First-principles data

Q: What does PBEsol give for Ba2SrIn2AsP3 in Cm?
A: The transverse wave speed c_T in a polycrystalline solid is 2.154 km/s and the Θ_D (elastic) is 236.2 K.

Q: What does SevenNet-0 (machine-learned potential) give for CaBiO₃ in R3?
A: The minimum optical phonon frequency ω_min at the Γ point (imaginary modes negative) is 93.96 cm⁻¹.

Q: What does LDA give for SrBiAsO6 in P312?
A: The minimum optical phonon frequency ω_min at the Γ point (imaginary modes negative) is 105.0 cm⁻¹, the orientationally averaged electronic relative permittivity ε_r,∞ is 4.195, the direction-averaged n(0) is 2.048 and the birefringence (n_e − n_o) is -0.345.

Q: What does LDA give for BaSr₈As₆ in R3̄?
A: The average electron effective mass is 0.43 m_0.